Simulation summary

At the SevenNet-0 (machine-learned potential) level, Ga₂Au₂Ba (I4/mmm, No. 139) shows an atomic volume of 24.1 Å³ per atom.
According to r²SCAN, ordered Ba₀.₅Sr₀.₅Ga₂ (P6/mmm, No. 191) has an ab-plane electron-phonon resistivity at 300 K of 36.22 μΩ cm, a phonon contribution to the c-axis resistivity at 300 K of 157.7 μΩ cm, a λep of 0.439 and an electron mean free path at 300 K of 5.044 nm.
According to HSE06, VTaNbIr (F-43m) has a frequency of the lowest Γ-point optical mode (negative values denote imaginary frequencies) of 153.3 cm^-1.
At the OFR2 level, TiSi (Cmcm, No. 63) shows an atomic volume of 14.6 Å³ per atom.